DFT results

Compound & System & Functional & Remark & d$_{min}$(Si–N) [Å] & Maximum Si–N bond length [Å] & Bond length between surface Si and adsorbate Br [Å] \\
\hline
bare β-Si$_{3}$N$_{4}$ (0001) surface & surface Si atom (bonded to 3 N, and to Br of the adsorbate; 0.3 Å below the adsorbate-free surface's top heavy atom) beside intact adsorbed HBr, adsorption density 0.67 nm⁻² & r2SCAN+rVV10 & the surface is metastable, as it has a lower form; at best metastable, as a reacted form is lower & 1.61 & 1.78 & 2.49 \\